Calculated properties

[r²SCAN] HfTi4N5 [Immm], +0.5% uniaxial strain along [010]: a-axis length = 3.043 angstrom, b = 4.330 angstrom, c = 15.21 angstrom, calculated density = 7.293 g/cm3, mean nearest-neighbor separation = 2.129 angstrom, shortest Ti nearest-neighbour distance = 2.109 angstrom
[PBEsol+SOC] CuSiO3 [R-3]: total magnetic moment per atom = 0.20 μB per atom
[r²SCAN] Ti4PbSn [P-6m2]: heat of formation = -0.24 eV atom⁻¹
[HSE] HfCoGe2 [P4/nmm]: average DOS within approximately ±0.2 eV of the Fermi level = 0.292 states/eV per atom, Hill-averaged shear modulus G_H = 93.23 GPa, Hill Young's modulus E_H = 230.4 GPa, stiffness matrix element C11 = 251.3 GPa, stiffness matrix element C12 = 95.64 GPa, stiffness matrix element C13 = 101.1 GPa
[rVV10] C4H3OsO4P [Cc], on the lattice of C4H3FeO4P (remark: doubtful: two programs disagree under rVV10): hole effective mass (harmonic mean over directions) = 3.668 m_e
[r²SCAN] Hf2Ir3Ni3 [Pmmm], +0.75% biaxial strain in the (010) plane: a-axis length = 3.882 angstrom, b = 3.841 angstrom, c = 7.618 angstrom, calculated density = 16.22 g/cm3, mean nearest-neighbor separation = 2.698 angstrom, shortest Ir nearest-neighbour distance = 2.685 angstrom
[GGA-PBEsol] Cs2GeCl2At2 [I4/mmm], on the lattice of Cs2SnCl2At2: stiffness matrix element C13 = 1.56 GPa, stiffness matrix element C33 = 11.86 GPa, stiffness matrix element C44 = 1.97 GPa, Poisson's ratio ν_H in the Hill approximation = 0.255
[GGA-PBEsol] Zr5In2Sn [I4/mmm]: mean atomic volume = 21.4 Å^3/atom